L12 FeNi₃, neutral Fe_Ni defect, simulation box of 32 atoms by GGA-PBEsol → near-Fermi-level density of states (DOS, window half-width ≈ 0.4 eV) 0.861 states/eV per atom, spin polarisation near the Fermi level -55.35 %, net spin magnetic moment per cell 39.21 μB, largest local magnetic moment (spin contribution) 2.821 μB
rock-salt SiC (Fm-3m), Al substituting for Si, 6.25% Al by GFN1-xTB (tight binding) → near-Fermi-level density of states (DOS, window half-width ≈ 0.4 eV) 0.152 states/eV per atom
Ti2MoWGe4Si4 (C2) by LDA → near-Fermi-level density of states (DOS, window half-width ≈ 0.4 eV) 0.384 states/eV per atom
NiAs-type CrTe (P63/mmc) by r²SCAN → near-Fermi-level density of states (DOS, window half-width ≈ 0.4 eV) 0.431 states/eV per atom, spin polarisation near the Fermi level 63.34 %, largest local magnetic moment (spin contribution) 3.862 μB [measured: ordered moment = 2.45 μB (NiAs type, for Cr)]
vanadium mononitride (Fm3̄m) by r²SCAN → near-Fermi-level density of states (DOS, window half-width ≈ 0.4 eV) 0.805 states/eV per atom
Ti3Cr2N5 (C2/m) by GGA-PBEsol → near-Fermi-level density of states (DOS, window half-width ≈ 0.4 eV) 0.397 states/eV per atom, spin polarisation near the Fermi level -15.25 %, largest local magnetic moment (spin contribution) 1.780 μB
TaWSe₄ (P6̄m2), neutral v_Ta defect, simulation box of 24 atoms by GGA-PBE → near-Fermi-level density of states (DOS, window half-width ≈ 0.4 eV) 0.272 states/eV per atom
ZrSeTe (P3m1) by LDA → near-Fermi-level density of states (DOS, window half-width ≈ 0.4 eV) 0.268 states/eV per atom
Ge₃Si₂C (P3m1), Ga_Si defect (next to 4 Ge), substituted fraction x = 1/8 by rVV10 → near-Fermi-level density of states (DOS, window half-width ≈ 0.4 eV) 0.149 states/eV per atom
1T-niobium disulphide (P3̄m1), neutral v_Nb defect, +1% biaxial strain in the (0001) plane, 27-atom supercell by GFN1-xTB (tight binding) (remark: doubtful: it relaxed to a cell whose proportions differ from the given one's by over 8%) → near-Fermi-level density of states (DOS, window half-width ≈ 0.4 eV) 1.082 states/eV per atom
SrAlGe (P6̄m2), neutral Al_Ge defect, simulation box of 24 atoms by LDA → near-Fermi-level density of states (DOS, window half-width ≈ 0.4 eV) 0.398 states/eV per atom
LaNiBN (P4/nmm), Zn_Ni defect, substituted fraction x = 1/8 by GGA-PBE → near-Fermi-level density of states (DOS, window half-width ≈ 0.4 eV) 0.453 states/eV per atom